Calculated properties

Formula, Space group, Case, Functional, Remark, Result, experiment
Ag3Au3Sn2, R3m, -, r²SCAN, -, volume 19.3 Å³ per atom, -
In3GaAs2Sb2, No. 6, -, PBEsol, -, density of states within about 0.2 eV of the Fermi level 0.076 states/eV per atom, -
Hg3ZnTe4, No. 38, -, r²SCAN, -, density 7.243 g/cm³; mean distance to the nearest neighbour 2.753 Å, -
UMo4Al8, No. 139, -, MACE-MPA-0 (machine-learned potential), -, energy of formation -0.18 eV per atom, -
AgCu, No. 123, -, PBEsol, -, bulk modulus 138 GPa, -
Sc2Hf5ZrN8, I4/mmm, at 6 GPa, SCAN, -, theoretical band gap 0.00 eV, -
Mg6SeS2Te3, P31m, -, TASK, -, mean electron mass 0.30 electron masses, -
La2FeIr4Ge3, No. 115, -, PET-OMat-S (machine-learned potential), not the ground state, volume 18.7 Å³ per atom, -
D022 trinickel aluminide, -, -, HSE03, -, theoretical band gap 0.00 eV, "Ni3Al (Cu3Au type, Pm-3m): band gap 0 eV (a metal, no gap)"
Rh5Al3, No. 65, -0.5% biaxial strain parallel to (001), r²SCAN, -, "density of states within about 0.2 eV of the Fermi level 0.535 states/eV per atom; energy relative to the unstrained cell 0.848 meV/atom; mean in-plane stress, positive in tension -1.870 GPa", -
MoRh2Co, No. 63, -, AM05, doubtful: it includes the strain energy of another functional's geometry, energy of formation -0.21 eV per atom, -
FePt3, I4/mmm, -, BEEF-vdW, not the ground state, net moment 0.00 μB per atom, "FePt3 (disordered, Fm-3m): saturation moment per atom 1 μB (disordered by plastic deformation, 24.9 at.% Fe)"